DFT results

[r2SCAN] ScZrNbAl3 (R3m): V/N = 19 A^3/atom
[r2SCAN] monoclinic C2Sc3 (C2/m) (remark: the magnetic order is undecided): absolute value of the spin polarization at E_F = 33 %